GaF<sub>3</sub>(01-12), fivefold site, reaction Ga* + F* + iPrOH(g) → Ga(OiPr)* + HF(g) at a top Ga atom (originally bonded to 5 F), 2.01 nm² cell
functional: HSE06-D3(BJ)//r2SCAN+rVV10
remark: not checked against measurements
energy change on ligand uptake: -0.25 eV